Simulation summary

LDA run on wurtzite ZnO with 4.17% Mn on the cation sublattice, stress-free, one quasi-random Zn46Mn2O48 cell, lowest unconstrained path found for polarization reversal in 48 formula units (remark: not checked against measurements) finished: switching barrier E_b = 64.7 meV per formula unit
r2SCAN ΔSCF on r2SCAN+rVV10 geometries run on hydroxylated monoclinic HfO2(-111), with 2.3 terminal OH and 2.3 bridging OH per nm², C atom (bonded to O and Co; C-O 1.16 Å, C-Co 1.73 Å) of intact adsorbed Co(CO)3(NO), coverage 0.76 per nm² (remark: its lab check passed, but had no case like this; a bond of the surface opens; less sure, as electrons probably drifted into a level that the hole pulls down) finished: C 1s core ionization energy (relative to the vacuum level of the surface with no adsorbate, calibrated using one experimental peak) = 292.05 eV